## RbB6(100) surface (Pm-3m)
r2SCAN meta-GGA results
γ_surf: 1.0 J m-2

## Tm6Cu16Al7(110) surface (Fm-3m)
r2SCAN meta-GGA results
γ_surf: 1.6 J m-2

## LiRhTiO4(211) surface (Imma)
r2SCAN meta-GGA results
remark: may be polar
γ_surf: 1.4 J m-2

## Mn3Al2B2(101) surface (Cmmm)
r2SCAN meta-GGA results
γ_surf: 1.9 J m-2

## PrAgZn(121) surface (Imm2)
r2SCAN meta-GGA results
γ_surf: 1.0 J m-2

## Mo3Mn3B4 (Amm2), (102) surface
r2SCAN meta-GGA results
γ_surf: 3.1 J m-2

## Sn2Te3(0001) surface (R-3m)
r2SCAN meta-GGA results
γ_surf: 0.1 J m-2

## Ga8SbAs7 (F-43m), (100) surface
r2SCAN meta-GGA results
γ_surf: 0.9 J m-2

## Tl2Mn3F8(100) surface (C2/m)
r²SCAN+U results
γ_surf: 0.1 J m-2

## Ta2Te(001) surface (P4/nmm)
r²SCAN+rVV10 results
γ_surf: 0.3 J m-2

## Tb3As2S (Immm), (103) surface
r²SCAN+rVV10 results
γ_surf: 0.9 J m-2

## AgCuVO4(110) surface (Pnma)
r2SCAN meta-GGA results
γ_surf: 0.6 J m-2

## PbSb2O6-type CaSb2O6 (P-31m), (11-22) surface
r2SCAN meta-GGA results
γ_surf: 1.2 J m-2

## Sc2NiGa8 (P4/mmm), (112) surface, no spin
r2SCAN meta-GGA results
γ_surf: 1.1 J m-2

## CuCdGaS3 (Cm), (11-2) surface
r²SCAN+rVV10 results
γ_surf: 0.7 J m-2

## Sr3PuN4(100) surface (Fmm2)
r2SCAN meta-GGA results
γ_surf: 1.0 J m-2

## Na3VO4 (Pmn21), (010) surface
r2SCAN meta-GGA results
γ_surf: 0.4 J m-2

## BaSr2UN4(001) surface (Fmm2)
r2SCAN meta-GGA results
γ_surf: 0.9 J m-2

## Sc3Mg2Pd3 (P63/mcm), (11-22) surface
r2SCAN meta-GGA results
γ_surf: 1.3 J m-2

## KZnAs (P-6m2), (0001) surface
r²SCAN+rVV10 results
γ_surf: 0.6 J m-2

## spinel Na2WO4(100) surface
r2SCAN meta-GGA results
remark: may be polar
γ_surf: 1.4 J m-2

## BeCdGe2P4(110) surface (I-4)
r2SCAN meta-GGA results
γ_surf: 0.8 J m-2

## eta-Mo3Fe3N(100) surface
r2SCAN meta-GGA results
γ_surf: 2.8 J m-2

## Fe8Co(321) surface (I4/mmm)
r2SCAN meta-GGA results
γ_surf: 2.7 J m-2